Calculated properties

Formula; Case; Functional; Remark; Thermochemical onset at 0 K [eV]
gas-phase ion-pair formation e⁻ + ZrF4(OMe2) → ZrF3(OMe2)⁺ + F⁻ + e⁻; -; PBE0-D3(BJ)//ωB97X-D3(BJ); not checked against measurements; 9.12
gas-phase electron-impact dissociative ionization CH2FCH2 + e⁻ → H⁺ + CH2FCH + 2e⁻; parent molecule: 2-fluoroethyl radical; CCSD(T)//ωB97X-D3(BJ); "not checked against measurements; a ground state's spin is unsure"; 18.23
VBr⁺ formation from gas-phase VBr2 (e⁻ + VBr2 → VBr⁺ + Br + 2e⁻); -; PBE0-D3(BJ)//ωB97X-D3(BJ); not checked against measurements; 11.50
gas-phase dissociative electron attachment e⁻ + InMe(vinyl) → InMe + C2H3⁻; -; CCSD(T)//ωB97X-D3(BJ); not checked against measurements; 0.73
gas-phase ion-pair formation e⁻ + AlMe2 → AlMe⁺ + CH3⁻ + e⁻; -; CCSD(T)//ωB97X-D3(BJ); not checked against measurements; 9.61
gas-phase dissociative ionization e⁻ + triazole → C2H2N3 (SMILES C1=NC=N[N]1) + H⁺ + 2 e⁻; parent molecule: 1,2,4-triazole; ωB97M-V//ωB97X-D3(BJ); -; 18.09
gas-phase dissociative ionization e⁻ + Si(nPr)F2 → SiF2⁺ + nPr + 2 e⁻; -; PBE0-D3(BJ)//ωB97X-D3(BJ); not checked against measurements; 12.38
gas-phase dipolar dissociation e⁻ + OCH2CF3 → CF3⁻ + HCHO⁺ + e⁻; parent molecule: 2,2,2-trifluoroethoxyl radical; CCSD(T)//ωB97X-D3(BJ); not checked against measurements; 9.86